DFT results

According to revPBE, a neutral tellurium antisite on the lead site (next to 2 Se and 4 Te) in Pb2Sn4Se3Te3 (#10) (24-atom cell, from the pure elements) (remark: doubtful: it includes the strain energy of another functional's geometry) has a formation energy of 1.50 eV.
At the optB88-vdW level, a neutral As vacancy in CuAu-ordered GaAlAs2 (P-4m2) (64-atom cell, from the pure elements) (remark: doubtful: it includes the strain energy of another functional's geometry) shows a formation energy of 3.00 eV.
At the PBE+D3(BJ) level, a neutral missing tin atom (next to 6 I) in Sn2BrI3 (#156) (24-atom cell, from the pure elements) shows a formation energy of 2.26 eV.
At the PET-OMat-S (machine-learned potential) level, a neutral Bi vacancy in Ga2AsBi (C222) (under -1.5% of biaxial strain in the (110) plane (on the ordered crystal's own axes), 32-atom cell, from the pure elements) shows a formation energy of 1.06 eV.
At the r²SCAN level, a neutral silver interstitial in NaCl-type AgCl (32-atom cell, Ag-rich) (remark: doubtful: it includes the strain energy of another functional's geometry) shows a formation energy of 2.28 eV.
At the BLYP+D3 level, a neutral Li interstitial in α-Ga2O3 (R-3c) (40-atom cell, Ga-rich) (remark: doubtful: it includes the strain energy of another functional's geometry) shows a formation energy of 0.57 eV.
At the PBE level, neutral interstitial hydrogen in C (#227) (32-atom cell, from the pure elements) shows a formation energy of 5.03 eV.
At the PBEsol level, neutral interstitial oxygen in Sn2GeSi (#156) (32-atom cell, from the pure elements) shows a formation energy of -2.33 eV.